First-principles data

PET-OMAD-S (machine-learned potential) run on orthorhombic Cd2Zn2RhSc (Imm2, No. 44) (remark: doubtful: the cell and its end members may not have kept one structure) finished: E_mix (ref. ScRhZn4 and ScRhCd4, both F-43m) = 38.49 meV/atom